Computed values

amorphous oxide with a metal composition of In:Ga:Zn = 1:3:6, O atom (of a hydroxyl; neighbours Ga at 1.92 Å (which has 3 O), Zn at 2.09 Å (4 O), Zn at 2.11 Å (4 O); H at 0.984 Å; 0.98 Å from the defect) at an O vacancy holding two H (charge +2; as one H on metal and a hydroxyl; the missing O was bonded to 1 Ga and 3 Zn; nearest metals Ga at 1.6 Å, Zn at 2.1 Å, Zn at 2.1 Å, Zn at 2.6 Å and In at 3.4 Å); HSE06 ΔSCF on r2SCAN geometries (remark: a learned potential made the glass; without the cell's charged background, about 0.2 eV higher per unit of positive charge); core-level O 1s binding-energy shift (relative to its element's mean in the defect-free film) 2.12 eV
DMAS adsorption on bare NiO(100), coverage 0.73 per nm², intact; r2SCAN+rVV10 (remark: no Hubbard U); shortest bond from adsorbate N to surface Ni 2.16 Å; shortest bond from adsorbate H to surface Ni 1.74 Å; shortest bond from adsorbate Si to surface O 1.70 Å; largest change in Si-H bond length on adsorption 0.160 Å; largest change in Si-N bond length on adsorption 0.074 Å; largest change in C-N bond length on adsorption 0.021 Å